DFT results

According to hybrid DFT (HSE06), AgAl2Se3I in Cm (remark: doubtful: it includes the strain energy of another functional's geometry) has a formation energy from the elements of -0.83 eV atom⁻¹.